{"compound": "clean (110) surface of molybdenum", "system": "reaction CoCp(CO)2 → C7H4CoO2* + H* (by C-H scission; CoCp(CO)2 = dicarbonyl(cyclopentadienyl)cobalt), 1.12 nm² supercell, gas pressure 10 Pa", "method": "transition-state theory on optB88-vdW//r²SCAN+rVV10", "remark": "r2SCAN+rVV10 missed its lab check on sticking probabilities; a structure isn't fully relaxed; assumes that the H is carried off; the adsorbed molecule has a nearly broken bond; with estimated vibrations", "log10 of the net rate per site in s⁻¹, ignoring competing reactions (150 °C)": 4.1, "log10 of the net rate per site in s⁻¹, ignoring competing reactions (250 °C)": 4.2, "log10 of the net rate per site in s⁻¹, ignoring competing reactions (350 °C)": 4.2, "log10 of the net rate per site in s⁻¹, ignoring competing reactions (450 °C)": 4.2}
{"compound": "amorphous SiO2 with 4.1×10¹⁴ OH/cm²", "system": "reaction O-[C3H9Si]* + Ta(NtBu)(NMe2)3 → O-Ta(NtBu)(NMe2)2* + [C3H9Si]NMe2 (Ta(NtBu)(NMe2)3 = (tert-butylimido)tris(dimethylamido)tantalum) at a full inhibitor layer of (dimethylamino)trimethylsilane (bound by SiMe3(NMe2) + H* → SiC3H9* + C2H7N; 2.8 per nm²), 1.45 nm² supercell, gas pressure 10 Pa", "method": "transition-state theory on ωB97M-V//r²SCAN+rVV10", "remark": "not checked against measurements; from a constrained structure, not a true saddle; one patch of a glass that a learned potential made; the slab has a lower form; with estimated vibrations", "log10 of the net rate per site in s⁻¹, ignoring competing reactions (150 °C)": -26.4, "log10 of the net rate per site in s⁻¹, ignoring competing reactions (250 °C)": -22.2, "log10 of the net rate per site in s⁻¹, ignoring competing reactions (350 °C)": -19.3}
{"compound": "bare Ru(0001)", "system": "reaction HfCp2Me2 → C12H15Hf* + H* (by C-H scission; HfCp2Me2 = bis(cyclopentadienyl)dimethylhafnium) at a full inhibitor layer of aniline (bound by aniline → C6H6N* + ½ H2; 1.9 per nm²), less one molecule per cell,, 1.57 nm² cell, gas at 10 Pa", "method": "transition-state theory on r²SCAN+rVV10", "remark": "not checked against measurements; assumes that the H is carried off; with estimated vibrations", "log10 of the net rate per site in s⁻¹, ignoring competing reactions (150 °C)": 4.1, "log10 of the net rate per site in s⁻¹, ignoring competing reactions (250 °C)": 4.1, "log10 of the net rate per site in s⁻¹, ignoring competing reactions (350 °C)": 4.1}
{"compound": "amorphous HfO2 with 6.7 OH per nm²", "system": "reaction O-H* + HfCl4 → O-HfCl3* + HCl at a full inhibitor layer of 1,3-dimethylimidazol-2-ylidene (bound by IMe + H* → C5H9N2*; 0.8 per nm²), 1.19 nm² cell, gas at 10 Pa", "method": "transition-state theory on ωB97M-V//r²SCAN+rVV10", "remark": "not checked against measurements; from a constrained structure, not a true saddle; one patch of a glass that a learned potential made; the products lie above the transition state; with estimated vibrations", "log10 of the net rate per site in s⁻¹, ignoring competing reactions (150 °C)": -6.8, "log10 of the net rate per site in s⁻¹, ignoring competing reactions (250 °C)": -2.7, "log10 of the net rate per site in s⁻¹, ignoring competing reactions (350 °C)": -0.1}
{"compound": "clean (110) surface of tungsten", "system": "reaction Si(OH)(OtBu)3 → Si(OH)(OtBu)2* + OtBu* (Si(OH)(OtBu)3 = tris(tert-butoxy)(hydroxy)silane) at a full inhibitor layer of butanethiol (bound by BuSH → C4H9S* + ½ H2; 6.1 per nm²), less one molecule per cell,, 1.48 nm² supercell, gas pressure 10 Pa", "method": "transition-state theory on rev-vdW-DF2//r²SCAN+rVV10", "remark": "not checked against measurements; a surface atom is drawn up, over an unknown barrier; from a constrained structure, not a true saddle; the final products' energy is unknown; the reference layer relaxed to a lower form; with estimated vibrations", "log10 of the net rate per site in s⁻¹, ignoring competing reactions (150 °C)": -84.0, "log10 of the net rate per site in s⁻¹, ignoring competing reactions (250 °C)": -68.8, "log10 of the net rate per site in s⁻¹, ignoring competing reactions (350 °C)": -58.4}
{"compound": "bare TiN(100) slab", "system": "reaction Ru(cymene)(chd) → Ru(chd)* + cymene* (Ru(cymene)(chd) = (1,3-cyclohexadiene)(p-cymene)ruthenium) at a full inhibitor layer of acetylacetone (enol) (bound by Hacac → C5H7O2* + ½ H2; 3.4 per nm²), 1.78 nm² supercell, gas pressure 10 Pa", "method": "transition-state theory on r²SCAN+rVV10", "remark": "not checked against measurements; a structure isn't fully relaxed; a surface atom is drawn up, over an unknown barrier; from a constrained structure, not a true saddle; its electronic state is in doubt; the final products' energy is unknown; the top may be a constrained point on the way into the layer; with estimated vibrations", "log10 of the net rate per site in s⁻¹, ignoring competing reactions (150 °C)": -83.3, "log10 of the net rate per site in s⁻¹, ignoring competing reactions (250 °C)": -67.9, "log10 of the net rate per site in s⁻¹, ignoring competing reactions (350 °C)": -57.4}
{"compound": "clean (111) surface of copper", "system": "reaction [C4H9S]* + TiBr4 → Br* + [C4H9S]TiBr3 at a full inhibitor layer of butanethiol (bound by BuSH → C4H9S* + ½ H2; 6.1 per nm²), 1.48 nm² supercell, gas pressure 10 Pa", "method": "transition-state theory on optB88-vdW//r²SCAN+rVV10", "remark": "not checked against measurements; an inhibitor lifts off the surface, over an unknown barrier; from a constrained structure, not a true saddle; includes a rearrangement of the surface; the final products' energy is unknown; the top may be a constrained point on the way into the layer; with estimated vibrations", "log10 of the net rate per site in s⁻¹, ignoring competing reactions (250 °C)": -25.5, "log10 of the net rate per site in s⁻¹, ignoring competing reactions (400 °C)": -19.9, "log10 of the net rate per site in s⁻¹, ignoring competing reactions (550 °C)": -16.3}